Computed values

GeO4Pb (Pmn2_1, orthorhombic), neutral lead monovacancy, 24-atom supercell, referenced to the pure elements
functional: PBE
remark: doubtful: it includes the strain energy of another functional's geometry
defect formation energy: 6.14 eV

GeO3Ti (R-3, rhombohedral)
functional: r²SCAN+rVV10
remark: doubtful
lattice parameter c: 19.39 Å
avg. NN distance rNN: 1.907 Å

NbPdSe6Ta (Cm, monoclinic)
functional: rVV10
unit-cell parameter a: 12.68 Å
lattice parameter b: 3.425 Å
lattice parameter c: 10.65 Å
theoretical density: 6.846 g/cm³
avg. NN distance rNN: 2.573 Å
conventional unit-cell parameter β: 116.4 °

O3S5Zr4 (Pm, monoclinic)
functional: PBEsol
harmonic mean of the directional hole effective masses: 0.565 m₀

CoMoTa2 (Fm-3m, cubic)
functional: LDA
magnetic moment: 0.21 μB per atom

AuSe(010) (C2/m, monoclinic), 7.5 Å thick film
functional: revPBE
calculated Eg: 0.00 eV
experimental value: bulk AuSe (β, C2/m): band gap = 0.7 eV (bulk)

ordered In0.25Al0.5Ga0.25P (Cm, monoclinic)
functional: GLLB-SC
conduction-band effective mass: 0.27 m₀

AlO2Rb(010) (Pna2_1, orthorhombic), 4.0 Å thick film
functional: PBEsol
IP: 4.22 eV

Co2FeMn(010) (Immm, orthorhombic), 8.1 Å thick film
functional: PBE
E_surf: 2.15 J m⁻²

S (Pm-3m)
functional: PBEsol
N(E) within ~0.2 eV of EF: 0.445 states/eV per atom
average vF: 15.06 10⁵ m/s

tolbachite (Cl2Cu), two-dimensional structure, thickness 1 layer
functional: LDA
magnetic moment: 0.25 μB per atom

cubic InP(110) (F-43m, cubic), 8.3 Å thick film
functional: PW91
IP: 5.25 eV
experimental value: ionisation energy = 5.77 eV (single crystal, (110) face, 1x1 surface)

Ge3Si2Sn(100) (I-4m2, tetragonal), film thickness: 6.1 Å, termination: H
functional: PBEsol
IP: 4.47 eV

ordered BiSbS1.5Te1.5 (Cm, monoclinic), two-dimensional structure, 2 layers thick
functional: r²SCAN+rVV10
remark: doubtful
IP: 5.29 eV

ordered Sn0.5Ge0.5 (P3m1, trigonal), neutral tin monovacancy (site 3 of 3), 24-atom simulation cell, Ge-rich chemical potentials
functional: r²SCAN
remark: doubtful
defect formation energy: 1.65 eV

Ge2NiPt (Pmn2_1, orthorhombic)
functional: PBEsol
mean atomic volume: 14.8 A^3/atom

LiTiO2 (P4/mmm)
functional: LDA
N(E) within ~0.2 eV of EF: 0.289 states/eV per atom
average vF: 5.405 10⁵ m/s

ordered Al0.5Ga0.5As (Cm, monoclinic), neutral arsenic monovacancy (site 4 of 4), 36-site supercell
functional: r²SCAN
remark: doubtful: the cells may be in different spin or electronic states, so their differences needn't come from the stated change
calculated max. energy gap near EF: 0.542 eV

BeCd2SSe2 (Imm2)
functional: PBEsol
conduction-band effective mass: 0.13 m₀

S2Se2SnZr (Pm, monoclinic), two-dimensional structure, 2 layers thick
functional: HSE06
calculated Eg: 0.44 eV

MgCdAl3InS8 (R3m)
functional: r²SCAN
conduction-band effective mass: 0.39 m₀

rutile SnO2 (P42/mnm), (001) surface, 6.5 Å film
functional: PBE
E_surf: 1.60 J m⁻²

Be3SSe2TeZn (Cm, monoclinic)
functional: HSE06@PBE
calculated minimum direct band gap: 2.542 eV

BiSbTe3, two-dimensional structure
functional: PBEsol
remark: doubtful
IP: 4.25 eV

Cu2O3Sr(100) (Pmmn, orthorhombic), 8.0 Å thick film
functional: PBE
N(E) within ~0.2 eV of EF: 0.718 states/eV per atom

GeHf3O16Si2Sn2 (Pmm2, orthorhombic)
functional: PBEsol
conduction-band effective mass: 0.35 m₀

ordered CdS0.5Te0.375Se0.125 (P3m1, trigonal), phosphorus substituting for sulfur (site 2 of 2), 25% P doping
functional: PBE
unit-cell parameter a: 8.688 Å
lattice parameter c: 7.344 Å
average nearest-neighbor distance at the 4-coordinate dopant site: 2.520 Å
change in average atomic volume: -0.571 %

CeO2S2Zr (R3m, rhombohedral), two-dimensional structure, thickness 1 layer
functional: HSE06
calculated Eg: 2.08 eV

ordered Hf0.5Zr0.5SiO4 (I-4m2, tetragonal), neutral antisite hafnium on the silicon sublattice (site 1 of 2), 36-atom supercell, referenced to the pure elements
functional: PBE
remark: doubtful
defect formation energy: 0.96 eV

ordered Sb2Se1.5Te1.5 (C2/m, monoclinic), two-dimensional structure, 2 layers thick
functional: PBE+D3
calculated Eg: 0.28 eV
experimental value: bulk Sb2Se1.5Te1.5 (alloy): optical gap = 0.09 eV (optical properties)

ordered Ba0.75Sr0.25 (P6_3/mmc, hexagonal), neutral nitrogen interstitial, 24-atom simulation cell, Sr-rich chemical potentials
functional: PET-OMat-S (machine-learned potential)
defect formation energy: -0.98 eV

MoN, (11-20)-cut slab, around 9 angstroms thick, outermost molybdenum swapped out for tungsten
functional: PBE
vacuum work function: 4.63 eV